bare NiSi(010), in the setting Pnma, whose b is the shortest axis, Co atom (bonded to 4 C and Co) of intact adsorbed dicobalt hexacarbonyl tert-butylacetylene, coverage 0.44 per nm² by r2SCAN ΔSCF on r2SCAN+rVV10 geometries (remark: not checked against measurements; the thin slab distorts; the surface is metastable, as it has a lower form; partly dissociated, with a bond stretched by over 18%; a bond of the surface opens; less sure for a transition metal in a compound) => core-level Co 2p3/2 binding-energy shift (relative to Co bonded to 5 C and Co in gaseous CCTBA, after adding the adsorbate-free surface's work function) -2.39 eV, initial-state part of the Co 2p3/2 shift (relative to Co bonded to 5 C and Co in gaseous CCTBA, after adding the adsorbate-free surface's work function) -0.24 eV, final-state (screening) part of the Co 2p3/2 shift (relative to Co bonded to 5 C and Co in gaseous CCTBA, after adding the adsorbate-free surface's work function) -2.15 eV
bare (0001)-oriented cobalt surface, surface Co atom (bonded to 9 Co, and to C of the adsorbate; 0.1 Å above the adsorbate-free surface's top heavy atom; one of 3 alike) beside reacted CF2 (split into CF (on Co) and F (on Co)), surface coverage 1.19 nm⁻² by RPBE ΔSCF on r2SCAN+rVV10 geometries (remark: its lab check passed, but had no case like this; other products may be lower; about the mean of a spin-split line) => ΔBE(Co 2p3/2) vs. the substrate peak -0.03 eV